Within r2SCAN+rVV10, one adsorbed Pd atom on an Zn(0001) substrate is found to have a distance to the nearest Zn atom (at the easiest hop's saddle) of 2.34 Å, a height above the clean surface's outermost atom (at the easiest hop's saddle) of 1.56 Å, a Bader charge (at the easiest hop's saddle) of -0.39 e and a magnitude of its Hirshfeld spin moment (at the easiest hop's saddle) of 0.00 μB.